Within r2SCAN, Pb3MgS4 in R-3m is found to have a clamped-ion permittivity ε∞ computed with the r2SCAN functional of 10.60.